Q: What does r2SCAN+rVV10 give for Co/Cu(110) (single adatom, 1.5% biaxial compression)?
A: The distance to the nearest Cu atom (at the easiest hop's saddle) is 2.34 Å, the height above the clean surface's outermost atom (at the easiest hop's saddle) is 0.89 Å, the Bader charge (at the easiest hop's saddle) is 0.16 e and the magnitude of its Hirshfeld spin moment (at the easiest hop's saddle) is 2.08 μB.